DFT results

1. MoPtNi2 [I4/mmm, No. 139]: WC D(E) averaged from about 0.2 eV below to about 0.2 eV above E_F 0.810 states/eV per atom, average electron speed at the Fermi level 3.426 10⁵ m/s